Within transition-state theory on optB88-vdW//r²SCAN+rVV10, the reaction Ru(tmm)(CO)3 → Ru(tmm)(CO)2* + CO (Ru(tmm)(CO)3 = tricarbonyl(trimethylenemethane)ruthenium) at a full inhibitor layer of acetic acid (bound by AcOH + OH* → C2H3O2* + H2O; 4.1 per nm²), less one molecule per cell, on amorphous MoO3, OH coverage 4.1 nm⁻² (native MoOx model) (1.46 nm² cell, gas at 10 Pa) (remark: not checked against measurements; a structure isn't fully relaxed; from a constrained structure, not a true saddle; one patch of a glass that a learned potential made; the reference layer relaxed to a lower form; with estimated vibrations) is found to have a log10(k/s⁻¹) from the adsorbed state at 250 °C of -2.1.
The reaction [C8H17O3P]H* + Ru(EtCp)2 → [C8H17O3P]Ru(EtCp)* + EtCpH (Ru(EtCp)2 = bis(ethylcyclopentadienyl)ruthenium) at a full inhibitor layer of octylphosphonic acid (bound by OctPO3H2 → PC8H18O3* + ½ H2; 5.4 per nm²) on clean copper (111) surface (1.48 nm² cell, gas at 10 Pa) was studied in transition-state theory on optB88-vdW//r²SCAN+rVV10 (remark: not checked against measurements; from a constrained structure, not a true saddle; with estimated vibrations), where its log10(k/s⁻¹) from the adsorbed state at 250 °C equals -93.7.
Within transition-state theory on optB88-vdW//r²SCAN+rVV10, the reaction O-[C3H9Si]* + HfCl4 → O-HfCl3* + [C3H9Si]Cl at a full inhibitor layer of (dimethylamino)trimethylsilane (bound by SiMe3(NMe2) + H* → SiC3H9* + C2H7N; 3.1 per nm²), less one molecule per cell, on hydroxylated m-HfO2(-111) (2.3 terminal OH/nm², 2.3 bridging OH/nm²) (1.31 nm² cell, gas at 10 Pa) (remark: not checked against measurements; the reference layer relaxed to a lower form; with estimated vibrations) is found to have a log10(k/s⁻¹) from the adsorbed state at 250 °C of -0.3.
Within transition-state theory on optB88-vdW//r²SCAN+rVV10, the reaction Hf(NMe2)4 → C8H23HfN4* + H* (by C-H scission; Hf(NMe2)4 = tetrakis(dimethylamido)hafnium) at a full inhibitor layer of p-toluidine (bound by toluidine → C7H8N* + ½ H2; 1.9 per nm²) on clean ruthenium (0001) surface (1.57 nm² cell, gas at 10 Pa) (remark: not checked against measurements; an unconfirmed saddle; with estimated vibrations) is found to have a log10(k/s⁻¹) from the adsorbed state at 250 °C of -5.0.
The reaction O-H* + Ru(cymene)(chd) → O-Ru(cymene)(chd·H)* (Ru(cymene)(chd) = (1,3-cyclohexadiene)(p-cymene)ruthenium) on OH-covered wurtzite CoO(0001) (5.7 bridging OH/nm²) as a model for the native oxide on Co (1.40 nm² cell, gas at 10 Pa) was studied in transition-state theory on optB88-vdW//r²SCAN+rVV10 (remark: r2SCAN+rVV10 missed its lab check on sticking probabilities; a lower path may exist; this method nearly closes the oxide's gap), where its log10(k/s⁻¹) from the adsorbed state at 250 °C equals 3.2.
The reaction MoCl5 → MoCl4* + Cl* at a full inhibitor layer of benzenethiol (bound by PhSH → C6H5S* + ½ H2; 2.0 per nm²), less one molecule per cell, on clean molybdenum (110) surface (1.54 nm² cell, gas at 10 Pa) was studied in transition-state theory on rev-vdW-DF2//r²SCAN+rVV10 (remark: not checked against measurements; its electronic state is in doubt; with estimated vibrations), where its log10(k/s⁻¹) from the adsorbed state at 400 °C equals 12.0.
Within transition-state theory on r²SCAN+rVV10, the reaction N-H* + APTES → N-Si(OEt)2(C3H8N)* + EtOH (APTES = (3-aminopropyl)triethoxysilane) on non-crystalline Si3N4 with 4.3 surface NH2 and 4.3 surface NH per square nanometer (1.16 nm² cell, gas at 10 Pa) (remark: this method missed its lab check on sticking probabilities; a higher saddle may lie on the way; an unconfirmed saddle; an upper limit; crowded by its periodic images; from a constrained structure, not a true saddle; its edge-sharing tetrahedra may be unusually reactive; one patch of a glass that a learned potential made; the slab has a lower form; with estimated vibrations) is found to have a log10(k/s⁻¹) from the adsorbed state at 250 °C of -1.7.
Within transition-state theory on rev-vdW-DF2//r²SCAN+rVV10, the reaction Si-H* + Ru(dmbd)(CO)3 → Si-Ru(CO)3(dmbd·H)* (Ru(dmbd)(CO)3 = tricarbonyl(2,3-dimethylbutadiene)ruthenium) on Si0.5Ge0.5(100)-(2×1):H (1 H per dimer atom) (1.22 nm² cell, gas at 10 Pa) (remark: this method missed its lab check on sticking probabilities; one random arrangement of the alloy; the saddle may be that of another motion; with estimated vibrations) is found to have a log10(k/s⁻¹) from the adsorbed state at 250 °C of -0.6.
The reaction AlMe2(OiPr) → AlC4H10O* + CH3* (AlMe2(OiPr) = isopropoxodimethylaluminium) at a full inhibitor layer of butanethiol (bound by BuSH → C4H9S* + ½ H2; 6.1 per nm²), less one molecule per cell, on bare W(110) (1.48 nm² cell, gas at 10 Pa) was studied in transition-state theory on optB88-vdW//r²SCAN+rVV10 (remark: not checked against measurements; from a constrained structure, not a true saddle; the inhibitors move aside, over an unknown barrier; the reference layer relaxed to a lower form; the top may be a constrained point on the way into the layer; with estimated vibrations), where its log10(k/s⁻¹) from the adsorbed state at 250 °C equals -0.4.
Within transition-state theory on HSE06-D3(BJ)//r²SCAN+rVV10, the reaction Ru(EtCp)2 → Ru(EtCp)* + EtCp* (Ru(EtCp)2 = bis(ethylcyclopentadienyl)ruthenium) at a full inhibitor layer of butanethiol (bound by BuSH + OH* → C4H9S* + H2O; 5.5 per nm²) on hydroxylated wurtzite ZnO(0001), with 5.6 bridging OH per nm² (1.44 nm² cell, gas at 10 Pa) (remark: not checked against measurements; from a constrained structure, not a true saddle; the polar slab has an unscreened field; with estimated vibrations) is found to have a log10(k/s⁻¹) from the adsorbed state at 250 °C of -84.3.
Within transition-state theory on optB88-vdW//r²SCAN+rVV10, the reaction Mo(CO)3(cht·H)* + H2 → MoH(CO)3(cht·H)* + H* (with that H on an atom that held the fragment) on methylated amorphous SiO2 (a model of SiOCH), with 2.8 Si-CH3 and 1.4 OH per nm², carrying the product of O-H* + Mo(cht)(CO)3 → O-Mo(CO)3(cht·H)* (1.45 nm² cell, gas at 10 Pa) (remark: not checked against measurements; a higher saddle may lie on the way; one patch of a glass that a learned potential made; the precursor's own reaction is doubtful; the slab may have a lower form; with estimated vibrations) is found to have a log10(k/s⁻¹) from the adsorbed state at 250 °C of 0.4.
The reaction MoO2(acac)2 → MoO2(acac)* + acac* (MoO2(acac)2 = bis(acetylacetonato)dioxomolybdenum) on clean TiN(100) surface (1.78 nm² cell, gas at 10 Pa) was studied in transition-state theory on optB88-vdW//r²SCAN+rVV10 (remark: r2SCAN+rVV10 missed its lab check on sticking probabilities; a higher saddle may lie on the way; crowded by its periodic images; the adsorbed molecule has a nearly broken bond; the saddle may be that of another motion), where its log10(k/s⁻¹) from the adsorbed state at 250 °C equals 4.9.
The reaction [C5H4N]* + MoO2Cl2 → Cl* + [C5H4N]MoO2Cl* at a full inhibitor layer of pyridine (bound by pyridine → C5H4N* + ½ H2; 5.2 per nm²) on bare cubic TaN(100), distorted (1.54 nm² cell, gas at 10 Pa) was studied in transition-state theory on rev-vdW-DF2//r²SCAN+rVV10 (remark: not checked against measurements; a higher saddle may lie on the way; from a constrained structure, not a true saddle; its electronic state is in doubt; the adsorbed precursor is ionized, so this holds only at about one per cell; the ideal slab's distortion is peculiar to this cell; the reference layer relaxed to a lower form; the top is only an upper limit; the top may be a constrained point on the way into the layer; with estimated vibrations), where its log10(k/s⁻¹) from the adsorbed state at 400 °C equals -17.3.
The reaction Ru(C6H6)(chd·H)* + H2 → RuH(C6H6)* + chd·H2 on amorphous Al2O3 surface with an OH density of 7.2 nm⁻² and chemisorbed O-Ru(C6H6)(chd·H)* formed when Ru(C6H6)(chd) reacts at O-H* with H transferred to the chd ligand (1.11 nm² cell, gas at 10 Pa) was studied in transition-state theory on optB88-vdW//r²SCAN+rVV10 (remark: not checked against measurements; a higher saddle may lie on the way; a lower path may exist; one patch of a glass that a learned potential made; the slab has a lower form), where its log10(k/s⁻¹) from the adsorbed state at 250 °C equals 4.2.
Within transition-state theory on optB88-vdW//r²SCAN+rVV10, the reaction MoH(C5H5)2* + H2 → MoH2(C5H5)* + CpH on amorphous Ta2O5 with 4.7 OH per nm² after the reaction O-H* + MoCp2H2 → O-MoH(C5H5)2* + H2 (1.27 nm² cell, gas at 10 Pa) (remark: not checked against measurements; one patch of a glass that a learned potential made; the precursor's own reaction is doubtful; the slab has a lower form) is found to have a log10(k/s⁻¹) from the adsorbed state at 250 °C of -8.2.
The reaction Si-H* + Hf(OiPr)4 → Si-Hf(OiPr)3* + iPrOH (Hf(OiPr)4 = tetraisopropoxohafnium) on H-passivated Si(100)-2×1 with each dimer atom bonded to one H (2.36 nm² cell, gas at 10 Pa) was studied in transition-state theory on optB88-vdW//r²SCAN+rVV10 (remark: r2SCAN+rVV10 missed its lab check on sticking probabilities; with estimated vibrations), where its log10(k/s⁻¹) from the adsorbed state at 250 °C equals 1.7.